Simulation summary

[DFT (r2SCAN)] Sr₃TiO₅ (space group I4/mcm, no. 140): average Bader charge of Sr = 1.59 e, average Bader charge of Ti = 2.13 e, average Bader charge of O = -1.38 e
[r2SCAN+rVV10] In2UCl4F2 (space group C2/m): average Bader charge of In = 0.85 e, average Bader charge of U = 2.56 e, average Bader charge of Cl = -0.71 e, average Bader charge of F = -0.72 e
[r2SCAN+U] MnFeO₃ (space group Ibca, no. 73): average Bader charge of Mn = 1.82 e, average Bader charge of Fe = 1.93 e, average Bader charge of O = -1.25 e
[r2SCAN+rVV10] NaCl-type DySb: average Bader charge of Dy = 1.63 e, average Bader charge of Sb = -1.63 e
[DFT (r2SCAN)] ScCu₃Si₂ (space group Immm, no. 71): average Bader charge of Sc = 1.56 e, average Bader charge of Cu = -0.27 e, average Bader charge of Si = -0.38 e
[DFT (r2SCAN)] YPtZnGe₂ (space group I-4m2, no. 119): average Bader charge of Y = 1.70 e, average Bader charge of Pt = -1.15 e, average Bader charge of Zn = 0.36 e, average Bader charge of Ge = -0.46 e
[r2SCAN+rVV10] C₁₀H₁₂CdN₄O₄ (space group P-1, no. 2): average Bader charge of Cd = 1.39 e, average Bader charge of C = 0.52 e, average Bader charge of O = -1.28 e, average Bader charge of N = -0.82 e, average Bader charge of H = 0.15 e
[r2SCAN+rVV10] C₁₆H₁₅N₃O₂S (space group P-1, no. 2): average Bader charge of C = 0.08 e, average Bader charge of H = 0.09 e, average Bader charge of O = -1.38 e, average Bader charge of N = -1.02 e, average Bader charge of S = 3.20 e